- AlZnSrBa (space group R3m), neutral barium-on-strontium antisite, 28-atom host supercell, chemical potentials taken from the elemental phases: DFT-PBEsol formation energy 0.04 eV